Computed values

Compound  System  Theory  Sn-O Wiberg bond order (bond to the leaving group)  Intrinsic atomic orbital charge on the central Sn [e]  Intrinsic atomic orbital charge on the leaving O [e]
intermediate species in Sn–O bond rupture via H3PO4 attack on SnF3-OSn(OH)3 (a molecular model of SnO2) in aqueous medium  3 further explicit waters, etchant at 1 mol/L, a path on which the metal first binds the new group; at this point: with the bond whole and a new group other than water on the metal  ωB97M-V/SMD//B3LYP-D4  0.43  2.10  -0.85